Simulation summary

## C2H6Hg2O6S2 (space group C2/c, #15), P = 6 GPa
r2SCAN+D4 results
volume: 10.3 A^3/atom

## AgNi2IO6 (space group R3, #146)
GGA-PBEsol results
remark: not the ground state
magnetic moment per atom: 0.40 μB/atom

## Fe13Ge3 (space group Pm-3m, #221)
HSE12s results
electronic density of states near the Fermi level (within about 0.4 eV): 0.288 states/eV per atom
spin polarisation of the electronic states near the Fermi level: -27.91 %
maximum spin magnetic moment on a single atom: 3.229 Bohr magnetons

## FeCoSi (space group P3m1, #156), -1% isotropic strain within the (11-20) plane
GGA-PBEsol results
magnetic moment per atom: 0.93 μB/atom

## Cd3HfRh8 (space group P3m1, #156)
HSE results
electronic density of states near the Fermi level (within about 0.4 eV): 0.442 states/eV per atom

## CuCo2Ni (space group I-4m2, #119)
PET-OMat-S (machine-learned potential) results
wavenumber of the lowest-lying optical phonon at the Brillouin zone centre (negative if imaginary): 185.1 cm⁻¹

## HfNbS3Te (space group P3m1, #156), uniaxially strained by +0.75% along [1-100]
HSE results
calculated bandgap energy: 0.00 eV

## Fe2Cu3Ge (space group P63/mmc, #194)
WC results
enthalpy of formation: 0.16 eV per atom